{"compound": "CuLaSi", "space_group": "P63/mmc, #194", "system": "r2SCAN structure", "method": "LAK + Boltzmann transport with a constant mean free path", "remark": "not checked against measurements", "Δρ_⊥/ρ_0 (orbital, averaged over three axes, Bλ = 100 T·nm) [%]": 2.0, "Δρ_⊥/ρ_0 (orbital, averaged over three axes, Bλ = 1000 T·nm) [%]": 65, "orbital Δρ_∥/ρ_0 averaged over three axes at Bℓ = 100 T·nm [%]": 0.28, "orbital Δρ_∥/ρ_0 averaged over three axes at Bℓ = 1000 T·nm [%]": 4.8}